DFT results

With DFT-r2SCAN, we obtain for KNiAu₃(CN)₆ in P312 a distance between the nearest carbon and nitrogen atoms of 1.16 Å, a distance between the nearest gold and carbon atoms of 1.98 Å, a distance between the nearest nickel and nitrogen atoms of 2.06 Å and a distance between the nearest potassium and nitrogen atoms of 2.93 Å.
Calculations on Zn3InAlO6 in R3m with DFT-r2SCAN yield a magnitude of the Al quadrupole coupling constant of 8.95 MHz and a highest ν_NQR(Al) of 2.69 MHz.